First-principles data

[r2SCAN+rVV10] tausonite (strontium titanate), Ir incorporated on the Sr sublattice, 1 in 8 (remark: doubtful: the cell's symmetry or starting geometry may have kept it from a lower structure): net spin magnetic moment per cell = 3 μB, maximum spin magnetic moment on a single atom = 2.459 μB
[r2SCAN] AgLiSO4 in I-4, Hg incorporated on the Ag sublattice, 1 in 5: net spin magnetic moment per cell = 1 μB, maximum spin magnetic moment on a single atom = 0.452 μB
[HSE06] RuC4O4 (ruthenium tetracarbonyl) in Ibam, B incorporated on the C sublattice (site 1 of 2), 1 in 16 (remark: doubtful): net spin magnetic moment per cell = 0.000 μB, maximum spin magnetic moment on a single atom = 0.000 μB
[PBEsol] TlThTe2Cl in P-1, Se incorporated on the Cl sublattice, 1 in 6 (remark: doubtful): net spin magnetic moment per cell = 0.500 μB, maximum spin magnetic moment on a single atom = 0.143 μB
[r2SCAN] tetragonal spinel copper chromite, Ni incorporated on the Cu sublattice, 1 in 4 (remark: doubtful: the run may have ended in a false, metastable or unconverged electronic or spin state): net spin magnetic moment per cell = 23.14 μB
[PBEsol] RaB2PbO6 in R-3, Zn incorporated on the B sublattice, 1 in 8: net spin magnetic moment per cell = 1 μB, maximum spin magnetic moment on a single atom = 0.184 μB
[r2SCAN] CuBaP2O7 in P-1, Lu incorporated on the Ba sublattice, 1 in 4 (remark: doubtful): net spin magnetic moment per cell = 3 μB
[PBEsol] TlK in Cmce, neutral K monovacancy (next to 4 K and 6 Tl), 24-atom cell (remark: doubtful: the moment doesn't fit the electron count, so bands are partly filled on this k-mesh): net spin magnetic moment per cell = 0.722 μB, maximum spin magnetic moment on a single atom = 0.051 μB